triclinic CsTcH$_{2}$Br$_{8}$ (P-1, #2) by HSE06 -> calculated bandgap 0.98 eV